Calculated properties

Pt5SSe5Te4 [P3m1], -3% biaxial strain in the (0001) plane / PBE+D3(BJ) / a: 3.760 Å / lattice parameter c: 25.52 Å / density: 10.16 g/cm³ / mean nearest-neighbour distance: 2.555 Å / shortest center-to-vertex distance in the Pt coordination polyhedron: 2.475 Å / longest Pt–neighbour distance in the first coordination sphere: 2.634 Å
Hf2Ti2CN3 [R-3m] / PBEsol / volume per atom: 10.6 Å3/atom